{"compound": "Mg2O3Zn", "space_group": "Cmc21, No. 36", "method": "HSE06", "computed band gap [eV]": 4.3}